[PBEsol] BaCu2PdO4 [Ama2] (remark: doubtful: the cell and its end members may not have kept one structure): alloy formation enthalpy from the Pm-3n parent compounds BaCu3O4 and BaPd3O4 = -13.15 meV/atom